First-principles data

formula & symmetry & system & method & remark & result \\
\hline
transition state for diffusion of H into the Si-terminated tetragonal MoSi2(112) surface & - & 1.2 H atoms per nm², between the lowest-energy site up to 2.15 Å below the surface and the lowest-energy site 2.15–4.3 Å below it & rev-vdW-DF2 & - & vibrational frequency of H in the fixed host (lower of two modes across the path) 923 cm⁻¹; vibrational frequency of H in the fixed host (higher of two modes across the path) 1712 cm⁻¹ \\
dissociative attachment process e + NbFCl → Cl⁻ + NbF in the gas phase & - & - & PBE0-D3(BJ)//ωB97X-D3(BJ) & not checked against measurements & thermochemical threshold energy at 0 K 1.53 eV \\
corundum (Al2O3) & - & Au_Al, +2 charge state, 1 × 10²⁰ defects per cm³, excluding phonon scattering by free carriers & r2SCAN + T-matrix and Boltzmann transport & this method missed its lab check on dopants that give free carriers; the defect's scattering is probably a little low & mean phonon-defect scattering rate (2 THz) 4.5 ns⁻¹; mean phonon-defect scattering rate (3 THz) 42 ns⁻¹; mean phonon-defect scattering rate (4 THz) 310 ns⁻¹; mean phonon-defect scattering rate (6 THz) 200 ns⁻¹; mean phonon-defect scattering rate (8 THz) 140 ns⁻¹; mean phonon-defect scattering rate (12 THz) 160 ns⁻¹ \\
oxygen vacancy near the a-Al2O3/a-InGa3Zn2O8 interface & - & depth in a-Al2O3 = 2.0 Å, relative to interface 1 & HISS & one site in one model; a metastable level in HSE06; the same calculation in HSE06 missed its lab check & transition level above valence band of amorphous InGa3Zn2O8 (+1/0) 2.96 eV \\
gas-phase reaction Ge(NMe2)3 → Ge(NMe2)2 + NMe2 & - & - & PBE0-D3(BJ) & - & Ge-N distance to the leaving ligand in the reactant 1.858 Å; total Wiberg-Mayer bond order to the leaving ligand 0.90; relaxed force constant of the bond that breaks 247 N/m; Bader charge on the leaving ligand in the reactant -0.49 e; electronic dissociation energy to unrelaxed fragments 158 kJ/mol \\
the gas-phase dissociative electron attachment e⁻ + LaH(OMe)2 → LaH(OMe) + OCH3⁻ & - & - & r2SCAN-D4//ωB97X-D3(BJ) & not checked against measurements & thermochemical threshold energy at 0 K 3.13 eV \\
B in place of one Al atom 2.7 Å below the Al-terminated γ-TiAl(110) surface & - & indices of the four-atom cell & RPBE on rescaled rev-vdW-DF2 geometries & the same calculation in rev-vdW-DF2 missed its lab check on pure metals & substitution energy (B taken from gaseous BH3 minus 3/2 H2, Al returned to solid Al) 0.96 eV; segregation energy (from the like site 5.5 Å deep, negative if this site is favored) 0.09 eV \\
Ir(111)-(2×2) with 0.25 ML of O in fcc sites & - & Cl atom (in Cl3Si; bonded to Si; one of 2 alike) of reacted SiCl4 (split into Cl3Si (on Ir and O) and Cl (on Ir)), coverage 0.98 × 10¹⁴ cm⁻² & RPBE ΔSCF on r2SCAN+rVV10 geometries & not checked against measurements; other products may be lower & core-level Cl 2p3/2 binding-energy shift (relative to Cl bonded to Si in gaseous SiCl4, after adding the adsorbate-free surface's work function) -1.73 eV \\
BH2 on B-precovered Rh(111) (23.8 B/nm²) & - & cell cross-section 1.01 nm^2 & optB88-vdW//rev-vdW-DF2 & the same calculation in rev-vdW-DF2 missed its lab check on clean surfaces; the surface itself rearranges; the layer rearranges into a lower form than its reference; an adsorbed state may be short-lived; the layer has a lower arrangement that the search missed & formation energy (against BH3(g) and H2(g)) -1.24 eV; change in adsorption energy from the clean surface (positive if weaker) 0.87 eV \\
GaCl3 on the bare p(2×2)-reconstructed Si(100) surface with buckled dimers & - & coverage 0.85 per nm², reacted: split into Ga (on Si) and 3 × Cl (on Si), 3 Ga-Cl bonds opened & rev-vdW-DF2//r2SCAN+rVV10 & the same calculation in r2SCAN+rVV10 missed its lab check; counts from the monomer, though the vapour can be largely dimers; other products may be lower & reactive adsorption energy from the gas (negative if exothermic) -3.73 eV \\
an isolated pair of neutral N and P atoms & - & lowest electronic state found, spin-unrestricted & scalar-relativistic r2SCAN & - & net number of unpaired spins (0.8 Å apart) 0.00; net number of unpaired spins (0.9 Å apart) 0.00; net number of unpaired spins (1 Å apart) 0.00; net number of unpaired spins (1.1 Å apart) 0.00; net number of unpaired spins (1.2 Å apart) 0.00; net number of unpaired spins (1.3 Å apart) 0.00 \\
isolated Cr⁰–Ru⁰ atom pair & - & lowest-energy state found, classical scattering from the repulsive branch, as a function of c.m. collision energy & scalar-relativistic PBE0 & not checked against measurements & momentum-transfer cross section (at 100 eV) 3.57 Å²; momentum-transfer cross section (at 300 eV) 2.34 Å²; momentum-transfer cross section (at 1000 eV) 1.35 Å²; momentum-transfer cross section (at 3000 eV) 0.708 Å² \\
a single Mo adatom on one layer of pseudomorphic Zn on Cu(111) & - & - & r2SCAN+rVV10 & functionals disagree on its spin; the added element's arrangement is assumed & distance to the nearest Zn atom (at its lowest site) 2.44 Å; height above the clean surface's outermost atom (at its lowest site) 1.85 Å; Bader charge (at its lowest site) 0.31 e; magnitude of its Hirshfeld spin moment (at its lowest site) 3.63 μB \\
alpha-quartz SiO2 & P3221 & S_O-Mg_Si associate, charge state +2 & r2SCAN & - & Bader charge of Si (one atom 4.6 Å from the defect's centre) 3.22 e \\
4H-SiC(0001) surface with one OH on every topmost Si atom, after substitution of F for 12.2 OH per nm² & - & removal of one surface atom as SiF4(g), 0.98 nm^2 surface supercell & rev-vdW-DF2//r2SCAN+rVV10 & not checked against measurements; a rebuilt layer, which a real surface needn't reach; an upper bound; on the hexagonally stacked one of this polytype's two terraces; the starting surface has a lower form & removal energy (at the easiest site found, with any ligands taken from the surface) 8.74 eV \\
clean Si0.5Ge0.5(001)-2×1, strained to the lattice of Si (−2.0%) & - & reaction C (adatom) + Si (top layer) → C (top layer) + Si (adatom) (an adatom's exchange into the top layer), 2.36 nm² cell & HSE06-D3(BJ)//r2SCAN+rVV10 & not checked against measurements; one random arrangement of the alloy & activation barrier 1.01 eV; reverse barrier 1.39 eV \\